DFT results

Al1 Hf5 Pb2 (I4/mcm) by DFT (r2SCAN) → imaginary part of the interband dielectric function at 0.5 eV 65, imaginary part of the interband dielectric function at 0.75 eV 47, imaginary part of the interband dielectric function at 1 eV 27, imaginary part of the interband dielectric function at 1.25 eV 24, imaginary part of the interband dielectric function at 1.5 eV 22, imaginary part of the interband dielectric function at 2 eV 15
Mg2Ga13 (R-3m) by DFT (r2SCAN) → imaginary part of the interband dielectric function at 0.5 eV 120, imaginary part of the interband dielectric function at 0.75 eV 76, imaginary part of the interband dielectric function at 1 eV 77, imaginary part of the interband dielectric function at 1.25 eV 58, imaginary part of the interband dielectric function at 1.5 eV 48, imaginary part of the interband dielectric function at 2 eV 44
Ge1 Mg2 Rh3 (Cmmm) by DFT (r2SCAN) → imaginary part of the interband dielectric function at 3 eV 11, imaginary part of the interband dielectric function at 5 eV 6.8
CaAgO2 (Cmme) by DFT (r2SCAN) → imaginary part of the interband dielectric function at 0.5 eV 20, imaginary part of the interband dielectric function at 0.75 eV 4.8, imaginary part of the interband dielectric function at 1 eV 2.8, imaginary part of the interband dielectric function at 1.25 eV 2.1, imaginary part of the interband dielectric function at 1.5 eV 3.6, imaginary part of the interband dielectric function at 2 eV 6.1
Bi1 Ge2 Pd8 (C2/m) by DFT (r2SCAN) → imaginary part of the interband dielectric function at 0.5 eV 74, imaginary part of the interband dielectric function at 0.75 eV 40, imaginary part of the interband dielectric function at 1 eV 30, imaginary part of the interband dielectric function at 1.25 eV 23, imaginary part of the interband dielectric function at 1.5 eV 22, imaginary part of the interband dielectric function at 2 eV 17
tetragonal V<sub>5</sub>Si<sub>3</sub> by DFT (r2SCAN) → imaginary part of the interband dielectric function at 0.5 eV 73, imaginary part of the interband dielectric function at 0.75 eV 55, imaginary part of the interband dielectric function at 1 eV 40, imaginary part of the interband dielectric function at 1.25 eV 30, imaginary part of the interband dielectric function at 1.5 eV 26, imaginary part of the interband dielectric function at 2 eV 21
ScNbRu2 (Pmma) by DFT (r2SCAN) → imaginary part of the interband dielectric function at 3 eV 24, imaginary part of the interband dielectric function at 5 eV 16
Nb12 Sb1 Sn3 (Pmmm) by DFT (r2SCAN) → imaginary part of the interband dielectric function at 3 eV 22, imaginary part of the interband dielectric function at 5 eV 9.0
Ba3 P4 Pd4 (C2/m) by DFT (r2SCAN) → imaginary part of the interband dielectric function at 0.5 eV 34, imaginary part of the interband dielectric function at 0.75 eV 25, imaginary part of the interband dielectric function at 1 eV 17, imaginary part of the interband dielectric function at 1.25 eV 15, imaginary part of the interband dielectric function at 1.5 eV 9.6, imaginary part of the interband dielectric function at 2 eV 7.2
Au1 Pd4 S1 (C2/c) by DFT (r2SCAN) → imaginary part of the interband dielectric function at 0.5 eV 59, imaginary part of the interband dielectric function at 0.75 eV 48, imaginary part of the interband dielectric function at 1 eV 34, imaginary part of the interband dielectric function at 1.25 eV 25, imaginary part of the interband dielectric function at 1.5 eV 23, imaginary part of the interband dielectric function at 2 eV 21
Ba1 Ge3 Ir1 (I4mm) by DFT (r2SCAN) → imaginary part of the interband dielectric function at 3 eV 15, imaginary part of the interband dielectric function at 5 eV 9.7
BaPtCuGa (R3m) by DFT (r2SCAN) → imaginary part of the interband dielectric function at 0.5 eV 38, imaginary part of the interband dielectric function at 0.75 eV 25, imaginary part of the interband dielectric function at 1 eV 21, imaginary part of the interband dielectric function at 1.25 eV 18, imaginary part of the interband dielectric function at 1.5 eV 12, imaginary part of the interband dielectric function at 2 eV 8.2
Al4 Co3 Pt1 (P4/mmm) by DFT (r2SCAN) → imaginary part of the interband dielectric function at 3 eV 11, imaginary part of the interband dielectric function at 5 eV 8.2
TiRhPdAl (I-4m2) by DFT (r2SCAN) → imaginary part of the interband dielectric function at 3 eV 21, imaginary part of the interband dielectric function at 5 eV 8.6
In8 Ru1 Y2 (P4/mmm) by DFT (r2SCAN) → imaginary part of the interband dielectric function at 0.5 eV 46, imaginary part of the interband dielectric function at 0.75 eV 46, imaginary part of the interband dielectric function at 1 eV 41, imaginary part of the interband dielectric function at 1.25 eV 35, imaginary part of the interband dielectric function at 1.5 eV 35, imaginary part of the interband dielectric function at 2 eV 28
Ag4 Al1 Li4 (I4/mmm) by DFT (r2SCAN) → imaginary part of the interband dielectric function at 3 eV 6.2, imaginary part of the interband dielectric function at 5 eV 3.5